Relaxed structures from a DFT study of these cases:
- triisobutylaluminium adsorbed on a full inhibitor layer of (dimethylamino)trimethylsilane (bound by SiMe3(NMe2) → SiC5H14N* + ½ H2; 1.9 per nm²) on bare Ru(0001)
- the reaction Al(iBu)3 → C12H26Al* + H* (by C-H scission; Al(iBu)3 = triisobutylaluminium) at a full inhibitor layer of (dimethylamino)trimethylsilane (bound by SiMe3(NMe2) → SiC5H14N* + ½ H2; 1.9 per nm²) on bare Ru(0001)
- the reaction [C5H14NSi]* + Al(iBu)3 → iBu* + [C5H14NSi]Al(iBu)2* (Al(iBu)3 = triisobutylaluminium) at a full inhibitor layer of (dimethylamino)trimethylsilane (bound by SiMe3(NMe2) → SiC5H14N* + ½ H2; 1.9 per nm²) on bare Ru(0001)
- the reaction Al(iBu)3 → Al(iBu)2* + iBu* (Al(iBu)3 = triisobutylaluminium) at a full inhibitor layer of (dimethylamino)trimethylsilane (bound by SiMe3(NMe2) → SiC5H14N* + ½ H2; 1.9 per nm²) on bare Ru(0001)
- triisobutylaluminium adsorbed on a full inhibitor layer of (dimethylamino)trimethylsilane (bound by SiMe3(NMe2) → SiC5H14N* + ½ H2; 1.9 per nm²), less one molecule per cell, on bare Ru(0001)
- the reaction Al(iBu)3 → Al(iBu)2* + iBu* (Al(iBu)3 = triisobutylaluminium) at a full inhibitor layer of (dimethylamino)trimethylsilane (bound by SiMe3(NMe2) → SiC5H14N* + ½ H2; 1.9 per nm²), less one molecule per cell, on bare Ru(0001)

They can include metastable forms and reference structures, such as a clean host or a free molecule. Learned potentials proposed many of the starting structures, and made any amorphous part.

A slab (AlC22H55N2Ru100Si2), relaxed in r2SCAN+rVV10 with the first 50 atoms held:
182
Lattice="13.485 0 0 -6.7425 11.6784 0 0 0 25" pbc="T T F"
Ru 0 1.557 6
Ru 2.697 1.557 6
Ru 5.394 1.557 6
Ru 8.091 1.557 6
Ru 10.788 1.557 6
Ru -1.349 3.893 6
Ru 1.348 3.893 6
Ru 4.045 3.893 6
Ru 6.742 3.893 6
Ru 9.439 3.893 6
Ru -2.697 6.229 6
Ru 0 6.229 6
Ru 2.697 6.229 6
Ru 5.394 6.229 6
Ru 8.091 6.229 6
Ru -4.046 8.564 6
Ru -1.349 8.564 6
Ru 1.348 8.564 6
Ru 4.045 8.564 6
Ru 6.742 8.564 6
Ru -5.394 10.9 6
Ru -2.697 10.9 6
Ru 0 10.9 6
Ru 2.697 10.9 6
Ru 5.394 10.9 6
Ru 1.348 0.779 8.126
Ru 4.045 0.779 8.126
Ru 6.742 0.779 8.126
Ru 9.439 0.779 8.126
Ru 12.136 0.779 8.126
Ru 0 3.114 8.126
Ru 2.697 3.114 8.126
Ru 5.394 3.114 8.126
Ru 8.091 3.114 8.126
Ru 10.788 3.114 8.126
Ru -1.349 5.45 8.126
Ru 1.348 5.45 8.126
Ru 4.045 5.45 8.126
Ru 6.742 5.45 8.126
Ru 9.439 5.45 8.126
Ru -2.697 7.786 8.126
Ru 0 7.786 8.126
Ru 2.697 7.786 8.126
Ru 5.394 7.786 8.126
Ru 8.091 7.786 8.126
Ru -4.046 10.121 8.126
Ru -1.349 10.121 8.126
Ru 1.348 10.121 8.126
Ru 4.045 10.121 8.126
Ru 6.742 10.121 8.126
Ru 2.7 1.565 10.247
Ru 8.093 1.567 10.236
Ru 6.752 3.889 10.229
Ru 9.438 3.883 10.246
Ru -2.694 6.226 10.245
Ru 0 6.221 10.247
Ru 8.083 6.221 10.235
Ru -4.038 8.57 10.217
Ru -1.34 8.558 10.222
Ru -2.682 10.896 10.242
Ru 0.008 10.886 10.246
Ru 0.009 1.565 10.25
Ru 5.391 1.564 10.26
Ru 10.781 1.555 10.253
Ru -1.34 3.892 10.256
Ru 1.345 3.883 10.265
Ru 4.045 3.898 10.275
Ru 2.695 6.227 10.255
Ru 5.397 6.234 10.276
Ru 1.349 8.568 10.265
Ru 4.042 8.566 10.253
Ru 6.732 8.571 10.285
Ru -5.398 10.908 10.265
Ru 2.688 10.888 10.265
Ru 5.385 10.891 10.251
Ru 1.322 0.749 12.331
Ru 4.045 0.751 12.297
Ru 6.751 0.79 12.255
Ru 9.455 0.795 12.286
Ru 12.096 0.765 12.269
Ru 2.702 3.117 12.312
Ru 5.404 3.11 12.331
Ru 10.746 3.12 12.289
Ru 6.774 5.447 12.344
Ru -1.37 5.471 12.283
Ru 1.359 5.465 12.291
Ru 3.993 5.463 12.303
Ru 9.476 5.479 12.292
Ru -2.711 7.752 12.277
Ru -0.008 7.761 12.293
Ru 2.671 7.769 12.289
Ru 8.154 7.763 12.267
Ru -4.036 10.1 12.284
Ru -1.384 10.136 12.308
Ru 4.037 10.147 12.297
Ru 6.745 10.132 12.348
Ru -0.022 3.111 12.394
Ru 8.079 3.138 12.364
Ru 5.352 7.803 12.416
Ru 1.316 10.136 12.403
C 6.909 3.821 14.047
H 5.86 3.356 14.196
H 6.673 4.944 14.208
C -1.951 10.71 14.281
C 0.901 0.225 14.368
H 4.245 7.967 14.392
Al 7.058 8.128 14.412
H 4.754 0.113 14.529
H 2.939 3.228 14.635
H 11.179 3.343 14.584
H -2.888 10.257 14.649
H 6.687 11.379 14.569
H 9.03 0.408 14.656
H 7.279 0.731 14.652
N -0.206 3.044 14.68
H 4.407 5.313 14.662
H -0.151 7.505 14.653
N 1.068 10.357 14.703
H 11.677 1.645 14.802
H -5.049 11.269 14.793
H 1.037 4.748 14.909
H -0.703 5.083 14.894
H 9.224 4.93 15
C 5.14 7.965 15.043
C 8.062 0.081 15.067
H 8.326 2.589 15.122
C 11.906 2.677 15.084
H 2.01 8.498 15.072
H 3.085 9.903 15.058
C 0.064 4.383 15.245
Si 0.95 1.8 15.337
C 7.679 3.441 15.35
Si -0.603 9.91 15.29
H 3.05 6.143 15.431
H -1.737 7.723 15.387
C -0.694 8.053 15.438
C 2.101 9.544 15.371
H 3.396 1.762 15.499
C 2.648 2.559 15.461
H 5.1 8.962 15.51
C 4.057 5.751 15.611
H -4.467 9.096 15.645
H 9.054 7.367 15.666
C 8.573 4.582 15.811
C 8.397 8.219 15.888
H 6.051 2.225 16.133
H 7.973 5.431 16.147
C 4.981 6.85 16.101
H 8.084 0.217 16.157
H 11.768 2.796 16.167
H 0.038 4.364 16.345
H 3.99 4.937 16.334
H 5.955 6.385 16.315
H 2.727 3.143 16.382
H -0.279 7.734 16.401
C 6.709 3.035 16.458
H 2.028 9.626 16.465
H 9.203 4.264 16.647
H 6.078 3.884 16.738
C 0.417 1.494 17.119
H 6.656 9.912 17.132
C -0.75 10.565 17.052
H -0.831 11.652 17.1
H -0.473 0.866 17.196
H 3.436 7.801 17.28
H 7.247 2.704 17.35
C 4.449 7.412 17.421
C 8.062 8.264 17.381
H -1.672 10.154 17.474
H 1.225 0.971 17.638
H 7.3 7.509 17.61
H -5.201 10.392 17.595
H 0.232 2.421 17.67
H 0.069 10.253 17.707
H 5.073 8.225 17.795
C 7.511 9.634 17.755
H -3.805 6.949 17.999
H -3.399 8.667 18.032
H 4.407 6.635 18.189
C -4.195 7.942 18.233
H 7.202 9.686 18.803
H -4.421 7.979 19.303

A slab (AlC22H55N2Ru100Si2), relaxed in r2SCAN+rVV10 with the first 50 atoms held:
182
Lattice="13.485 0 0 -6.7425 11.6784 0 0 0 25" pbc="T T F"
Ru 0 1.557 6
Ru 2.697 1.557 6
Ru 5.394 1.557 6
Ru 8.091 1.557 6
Ru 10.788 1.557 6
Ru -1.349 3.893 6
Ru 1.348 3.893 6
Ru 4.045 3.893 6
Ru 6.742 3.893 6
Ru 9.439 3.893 6
Ru -2.697 6.229 6
Ru 0 6.229 6
Ru 2.697 6.229 6
Ru 5.394 6.229 6
Ru 8.091 6.229 6
Ru -4.046 8.564 6
Ru -1.349 8.564 6
Ru 1.348 8.564 6
Ru 4.045 8.564 6
Ru 6.742 8.564 6
Ru -5.394 10.9 6
Ru -2.697 10.9 6
Ru 0 10.9 6
Ru 2.697 10.9 6
Ru 5.394 10.9 6
Ru 1.348 0.779 8.126
Ru 4.045 0.779 8.126
Ru 6.742 0.779 8.126
Ru 9.439 0.779 8.126
Ru 12.136 0.779 8.126
Ru 0 3.114 8.126
Ru 2.697 3.114 8.126
Ru 5.394 3.114 8.126
Ru 8.091 3.114 8.126
Ru 10.788 3.114 8.126
Ru -1.349 5.45 8.126
Ru 1.348 5.45 8.126
Ru 4.045 5.45 8.126
Ru 6.742 5.45 8.126
Ru 9.439 5.45 8.126
Ru -2.697 7.786 8.126
Ru 0 7.786 8.126
Ru 2.697 7.786 8.126
Ru 5.394 7.786 8.126
Ru 8.091 7.786 8.126
Ru -4.046 10.121 8.126
Ru -1.349 10.121 8.126
Ru 1.348 10.121 8.126
Ru 4.045 10.121 8.126
Ru 6.742 10.121 8.126
Ru 0.006 1.568 10.246
Ru 2.694 1.566 10.237
Ru 8.101 1.558 10.243
Ru 10.774 1.56 10.244
Ru 6.754 3.888 10.223
Ru 9.44 3.883 10.25
Ru -2.693 6.227 10.246
Ru -0.005 6.223 10.245
Ru 2.697 6.226 10.249
Ru 8.086 6.224 10.238
Ru -4.042 8.573 10.221
Ru -1.341 8.561 10.225
Ru 0.005 10.882 10.248
Ru 5.384 10.886 10.245
Ru 5.391 1.568 10.252
Ru -1.341 3.885 10.259
Ru 1.346 3.883 10.261
Ru 4.04 3.891 10.265
Ru 5.399 6.231 10.272
Ru 1.342 8.566 10.262
Ru 4.05 8.57 10.257
Ru 6.74 8.564 10.276
Ru -5.39 10.9 10.262
Ru -2.696 10.892 10.254
Ru 2.687 10.894 10.263
Ru 1.305 0.768 12.332
Ru 4.033 0.763 12.3
Ru 6.727 0.76 12.28
Ru 9.445 0.805 12.294
Ru 12.116 0.758 12.291
Ru 2.705 3.109 12.293
Ru 5.391 3.125 12.321
Ru 10.743 3.111 12.294
Ru 3.993 5.446 12.295
Ru 6.774 5.439 12.335
Ru -1.365 5.472 12.289
Ru 1.349 5.465 12.288
Ru 9.481 5.472 12.293
Ru -2.708 7.781 12.289
Ru -0.019 7.757 12.284
Ru 2.675 7.773 12.277
Ru 8.154 7.755 12.283
Ru -4.037 10.08 12.3
Ru 4.014 10.122 12.289
Ru -1.361 10.164 12.331
Ru 0.009 3.147 12.401
Ru 8.084 3.128 12.363
Ru 5.365 7.789 12.401
Ru 1.361 10.088 12.418
Ru 6.756 10.149 12.375
C 0.027 0.243 14.008
C 6.902 3.792 14.042
C -1.202 11.532 14.023
H 12.379 0.497 14.145
H 6.356 0.666 14.161
H 5.843 3.326 14.165
H 6.668 4.913 14.205
H 4.329 7.79 14.259
H 4.633 0.348 14.439
Al 7.065 8.234 14.422
H 6.818 10.893 14.46
H 4.284 5.268 14.641
N 0.021 3.109 14.732
H -1.668 4.365 14.844
H -1.278 7.982 14.831
N 1.222 10.042 14.752
H 8.63 0.373 14.931
H 11.433 2.637 14.868
H 1.914 4.051 14.908
H 9.423 4.496 14.903
H 0.526 5.149 14.909
H 1.047 7.929 14.899
H 3.168 10.838 14.912
H 3.053 2.049 14.955
C 5.155 7.905 15
H 2.693 8.564 15.028
H 8.076 2.424 15.213
C -1.345 3.392 15.228
Si 0.623 1.48 15.277
C 0.893 4.178 15.266
C 1.653 8.74 15.303
Si -0.497 10.34 15.275
C 2.161 11.054 15.285
C 7.608 3.402 15.371
H 4.931 8.888 15.443
H 3.011 6.169 15.476
H -4.758 9.681 15.479
C 4.001 5.723 15.606
C -1.392 8.745 15.606
C 2.44 1.533 15.698
C 8.699 4.405 15.72
H -2.459 8.977 15.658
H 2.796 0.499 15.751
H -4.322 8.031 15.77
H 8.272 5.398 15.893
C 8.327 8.736 15.888
C 5.01 6.774 16.046
H 5.974 6.262 16.176
H 5.799 2.579 16.273
H -1.372 3.419 16.325
H 3.923 4.905 16.329
H 0.888 4.185 16.367
H 1.584 8.737 16.402
H 2.176 11.044 16.383
C 6.607 3.274 16.52
H 9.228 4.103 16.628
H -1.091 8.329 16.573
H 2.593 1.993 16.68
H 6.157 4.243 16.748
H 12.162 0.923 16.766
H 6.784 0.502 16.911
C -0.246 1.056 16.89
C -0.441 11.203 16.944
H 0.163 0.111 17.259
H 3.6 7.769 17.348
H -1.471 11.355 17.284
H 7.1 2.914 17.427
C 4.602 7.336 17.407
C 8.021 8.903 17.381
H 7.03 9.363 17.503
H 7.316 6.853 17.646
H -4.426 10.812 17.592
H -0.082 1.806 17.669
H 5.286 8.118 17.739
H 0.062 10.597 17.703
H 9.014 7.107 18.041
H -3.441 9.398 17.973
C 8.017 7.556 18.098
C -4.445 9.824 18.058
H 4.588 6.552 18.169
H -4.665 9.958 19.121
H 7.755 7.663 19.153

A slab (C10H28N2Ru100Si2), relaxed in r2SCAN+rVV10 with the first 50 atoms held:
142
Lattice="13.485 0 0 -6.7425 11.6784 0 0 0 25" pbc="T T F"
Ru 0 1.557 6
Ru 2.697 1.557 6
Ru 5.394 1.557 6
Ru 8.091 1.557 6
Ru 10.788 1.557 6
Ru -1.349 3.893 6
Ru 1.348 3.893 6
Ru 4.045 3.893 6
Ru 6.742 3.893 6
Ru 9.439 3.893 6
Ru -2.697 6.229 6
Ru 0 6.229 6
Ru 2.697 6.229 6
Ru 5.394 6.229 6
Ru 8.091 6.229 6
Ru -4.046 8.564 6
Ru -1.349 8.564 6
Ru 1.348 8.564 6
Ru 4.045 8.564 6
Ru 6.742 8.564 6
Ru -5.394 10.9 6
Ru -2.697 10.9 6
Ru 0 10.9 6
Ru 2.697 10.9 6
Ru 5.394 10.9 6
Ru 1.348 0.779 8.126
Ru 4.045 0.779 8.126
Ru 6.742 0.779 8.126
Ru 9.439 0.779 8.126
Ru 12.136 0.779 8.126
Ru 0 3.114 8.126
Ru 2.697 3.114 8.126
Ru 5.394 3.114 8.126
Ru 8.091 3.114 8.126
Ru 10.788 3.114 8.126
Ru -1.349 5.45 8.126
Ru 1.348 5.45 8.126
Ru 4.045 5.45 8.126
Ru 6.742 5.45 8.126
Ru 9.439 5.45 8.126
Ru -2.697 7.786 8.126
Ru 0 7.786 8.126
Ru 2.697 7.786 8.126
Ru 5.394 7.786 8.126
Ru 8.091 7.786 8.126
Ru -4.046 10.121 8.126
Ru -1.349 10.121 8.126
Ru 1.348 10.121 8.126
Ru 4.045 10.121 8.126
Ru 6.742 10.121 8.126
Ru 2.695 1.565 10.24
Ru 5.396 1.568 10.246
Ru 8.095 1.559 10.246
Ru 6.742 3.894 10.247
Ru -0.002 6.227 10.249
Ru -1.346 8.559 10.226
Ru 4.046 8.566 10.249
Ru -2.697 10.888 10.249
Ru 0.007 10.889 10.249
Ru 5.385 10.891 10.246
Ru 0.006 1.568 10.252
Ru 10.776 1.562 10.252
Ru -1.341 3.887 10.259
Ru 1.348 3.887 10.263
Ru 4.045 3.894 10.256
Ru 9.437 3.897 10.261
Ru -2.699 6.226 10.253
Ru 2.696 6.228 10.257
Ru 5.394 6.231 10.251
Ru 8.092 6.23 10.252
Ru -4.049 8.565 10.251
Ru 1.341 8.571 10.26
Ru 6.741 8.557 10.26
Ru -5.385 10.908 10.257
Ru 2.687 10.896 10.256
Ru 12.125 0.749 12.294
Ru 1.299 0.761 12.336
Ru 4.04 0.767 12.3
Ru 6.721 0.799 12.299
Ru 9.442 0.802 12.295
Ru 2.723 3.12 12.295
Ru 8.099 3.126 12.305
Ru 10.749 3.124 12.298
Ru 5.383 3.154 12.302
Ru 4.047 5.449 12.305
Ru 6.743 5.442 12.305
Ru -1.361 5.48 12.291
Ru 1.355 5.47 12.295
Ru 9.44 5.457 12.305
Ru -2.704 7.786 12.299
Ru -0.02 7.762 12.289
Ru 2.712 7.767 12.294
Ru 5.388 7.778 12.307
Ru 8.098 7.782 12.305
Ru -4.044 10.08 12.302
Ru 4.043 10.092 12.287
Ru 6.759 10.111 12.319
Ru -1.354 10.167 12.331
Ru 0.011 3.146 12.407
Ru 1.373 10.093 12.413
C 0.047 0.23 14.035
C -1.177 11.517 14.024
H 12.394 0.453 14.156
H 6.34 0.695 14.169
H 4.649 0.291 14.462
H 6.865 10.885 14.473
N 0.006 3.115 14.724
N 1.316 10.09 14.731
H 11.426 2.598 14.838
H -1.717 4.336 14.812
H 3.218 10.991 14.848
H 8.614 0.464 14.874
H 3.053 2.025 14.938
H 1.884 4.093 14.946
H 0.475 5.165 14.903
H -1.111 7.954 14.851
H 1.247 7.974 14.929
H 2.872 8.675 14.939
C -1.374 3.372 15.201
C 2.206 11.163 15.231
Si 0.617 1.493 15.29
C 0.85 4.202 15.273
C 1.84 8.818 15.281
Si -0.411 10.343 15.266
C -1.265 8.723 15.612
H -2.344 8.907 15.645
C 2.432 1.554 15.704
H 2.774 0.518 15.81
H -1.415 3.402 16.297
H 2.24 11.17 16.328
H 0.811 4.214 16.372
H 1.838 8.836 16.381
H -0.957 8.331 16.587
H 2.595 2.061 16.66
H 6.762 0.578 16.841
H 12.17 0.938 16.802
C -0.24 1.091 16.914
C -0.375 11.241 16.916
H 0.185 0.16 17.302
H -1.403 11.316 17.284
H -0.082 1.86 17.675
H 0.2 10.704 17.676
